DFT results

Ca5Ga12(OH)8S12Cl2 (space group P-3m1) was studied in HSE06+D3, where its V/N equals 17 Å^3/atom.

LiTaB2O6 (space group #148) was studied in HSE06, where its V/N equals 10 Å^3/atom.

Within HSE06 with spin-orbit coupling, Sr4Sb2O (space group I4mm) is found to have a HSE06 direct–fundamental gap difference including SOC of 0.13 eV and a HSE06 energy gap without minus with spin-orbit interaction of 0.19 eV.

Within r2SCAN, Al3YC3 (space group #194) is found to have an incompressibility of 167 GPa.

a (001)-oriented AlLaCaSi surface (space group #38) was studied in r2SCAN, where its γ_surf equals 0.6 J/m^2.

Al8Nb3Ti (space group #123) was studied in r2SCAN (remark: the magnetic order is undecided), where its largest atom-resolved magnetic moment equals 0.11 Bohr magnetons, its J_s equals 0.00 T, its absolute spin polarisation at the Fermi level equals 2 % and its energetic preference for ferromagnetism over the lowest-lying alternative ordering equals 0.0 meV per magnetic atom.

a (01-12)-oriented ThCeO4 surface (space group #164) was studied in r2SCAN+rVV10, where its γ_surf equals 1.3 J/m^2.

CrNiO2 (space group #11) was studied in r2SCAN, where its incompressibility equals 172 GPa.

Within r2SCAN+rVV10, ordered CsSe1.5S0.5 (space group #14) is found to have a ΔE_f of -0.8 eV atom⁻¹.

Fe7Mn2Si3 (space group #11) was studied in r2SCAN, where its V/N equals 12 Å^3/atom.

Within the study of doping limits (r2SCAN, against HSE06's band edges), ordered Cd0.5Zn0.5SnO3 (space group #146) is found to have a p-type Fermi-level pinning energy above the valence-band maximum of 1.82 eV and an E_CBM − E_pin for n-type doping of -1.07 eV.

AsP3 (space group #6) was studied in HSE06, where its calculated electronic band gap equals 0.2 eV.

a (3-1-21)-oriented Bi3SrBa6KTe3 surface (space group #146) was studied in r2SCAN+rVV10, where its γ_surf equals 0.6 J/m^2.

Within r2SCAN+rVV10, LiTl5Ag4S10 (space group C2/m) is found to have a V/N of 20 Å^3/atom.

Within r2SCAN, CrB-type CoTh is found to have an incompressibility of 104 GPa.

a (121)-oriented Hf3Ge2As4 surface (space group #62) was studied in r2SCAN+rVV10, where its electron work function equals 4.2 eV.

Within HSEsol, CaCdInOHS3 (space group #166) is found to have a magnetization M of 0.0 μB per atom.

Within r2SCAN, Mo2Zn3O9 (space group #11) is found to have a ΔE_f of -1.9 eV atom⁻¹.

Ta3Zr5N11 (space group #8) was studied in r2SCAN, where its density ρ equals 7.08 g/cc, its energy relative to competing phases equals 30 meV per atom, its E_coh per atom equals 7.09 eV atom⁻¹ and its DOS(E_F) equals 0.18 per eV per atom.

Within r2SCAN, SrVTeO6 (space group P312) is found to have a density ρ of 4.87 g/cc, an energy relative to competing phases of 22 meV per atom and an E_coh per atom of 5.09 eV atom⁻¹.

Within r2SCAN, Pr3VO7 (space group P63) is found to have a density ρ of 6.11 g/cc and an energy relative to competing phases of 17 meV per atom.

a (311)-oriented RuZrB surface (space group #51) was studied in PBEsol, where its γ_surf equals 2.7 J/m^2.

Ba3GeO5 (space group #123) was studied in r2SCAN, where its magnetization M equals 0.0 μB per atom.

Within r2SCAN, Cs11Sb3O13 (space group #2) is found to have a V/N of 27 Å^3/atom.

Within r2SCAN+rVV10, Ba2KSi (space group #63) (remark: the magnetic order is undecided) is found to have a largest atom-resolved magnetic moment of 0.10 Bohr magnetons, a J_s of 0.04 T and an absolute spin polarisation at the Fermi level of 3 %.

Pb2Zr3Sc2B8 (space group #187) was studied in PBEsol, where its magnetization M equals 0.0 μB per atom.

BiOS (space group I4/mmm) was studied in r2SCAN+rVV10, where its ΔE_f equals -0.9 eV atom⁻¹.

The (10-1) face of MoS3 (molybdenum trisulfide) (space group #11) was studied in r2SCAN+rVV10, where its γ_surf equals 0.2 J/m^2.

TiSr2GeO6 (space group #123) was studied in r2SCAN, where its V/N equals 11 Å^3/atom.

Within r2SCAN+rVV10, K2SnS3 (potassium trithiostannate) (space group #2) is found to have a V/N of 29 Å^3/atom.

Within r2SCAN, Mg3Er4Si2 (space group #10) is found to have an incompressibility of 55 GPa.

Within PBEsol, Li7Ho2Ir4B6 (space group P4/mbm) (remark: 4f moments left out) is found to have a magnetization M of 0.0 μB per atom.